Simulation summary

IrCuIn4 (space group P4/mmm) / vdW-DF-cx / density of states within about 0.2 eV of the Fermi level 0.476 states/eV per atom
CrB-type scandium monosilicide, -2% uniaxial strain along [010] / WC / density of states within about 0.2 eV of the Fermi level 0.532 states/eV per atom / mean Fermi velocity 4.216 10⁵ m/s